[HSE] rhombohedral IrAcRa₂O₆ (R3̄, No. 148): computed smallest direct gap = 1.33 eV
[r²SCAN] monoclinic Ir₅Mn (Cm, No. 8): Vzz at the Mn nucleus = 2.51 ×10²¹ V/m², quadrupole asymmetry parameter for manganese = 0.16, Mn NQCC (absolute value) = 20.1 MHz, highest Mn NQR frequency = 5.98 MHz
[r²SCAN+rVV10 shifted to the HSE06 gap] tetragonal Cs₄HTeCl (I4mm, No. 107): photon energy hν at the 1 per micron onset of direct absorption = 2.80 eV, computed absorption onset relative to the band gap = 0.04 eV, photon energy hν at the 10 per micron onset of direct absorption = 3.72 eV, 589 nm absorption coefficient due to k-conserving transitions = 0.00 per μm, maximum theoretical PV efficiency for a 0.5-micrometer-thick absorber (direct absorption only) = 6.7 %
[r²SCAN] monoclinic CuTlAsO₄ (C2/c, No. 15): separation of the two highest valence bands in the VBM spin channel = 0.00 eV
[HSE] monoclinic Co₄La₂Sr₂Ba₄O₁₅ (Cc, No. 9): computed energy gap = 3.09 eV
[r²SCAN] Ba2PtTiO6 (Fm-3m): conduction-band density-of-states effective mass = 3.8 m_0, CB effective density of states at 300 K = 1.9e+20 cm^-3, ΔE to next CB = 0.00 eV, hole effective mass mp* = 2.5 m_0, m*_DOS,h = 11 m_0, effective density of states at the valence band edge at 300 K = 9.3e+20 cm^-3
[r²SCAN] monoclinic Ir₅Rh₃Fe₂ (C2/m, No. 12): Fermi-level density of states g(EF) in the presence of SOC = 0.83 per eV per atom, cohesion energy calculated with SO coupling = 5.78 eV/atom
[r²SCAN] NiRuP (F-43m): reflectivity for light of wavelength 450 nm = 45 %, reflectivity for light of wavelength 550 nm = 56 %, reflectivity for light of wavelength 633 nm = 57 %, reflectivity for light of wavelength 650 nm = 59 %
[r²SCAN shifted to the HSE06 gap] monoclinic Sc₃YO₆ (P2₁/m, No. 11): refractive index at 589 nm in a direction 18° from the a axis = 2.04, refractive index (589 nm, 36° from c) = 2.09, index of refraction along b at a wavelength of 589 nm = 2.11
[r²SCAN+rVV10] cubic As₅Se₈ (F4̄3m, No. 216): ε″ (interband, 3 eV) = 23, ε″ (interband, 5 eV) = 8.5
[r²SCAN] Ca2AgAl6 (C2/m): single-crystal elastic constant C11 = 110 GPa, single-crystal elastic constant C12 = 36.0 GPa, single-crystal elastic constant C13 = 43.1 GPa, single-crystal elastic constant C22 = 118 GPa, single-crystal elastic constant C23 = 45.5 GPa, single-crystal elastic constant C33 = 110 GPa
[r²SCAN] hexagonal NiY₂Sb₂ (P6₃/mmc, No. 194): PDOS(EF) of yttrium 4d orbitals per eV per atom of Y = 0.30, PDOS(EF) of nickel 3d orbitals per eV per atom of Ni = 0.18, PDOS(EF) of antimony 5s orbitals per eV per atom of Sb = 0.001, PDOS(EF) of antimony 5p orbitals per eV per atom of Sb = 0.058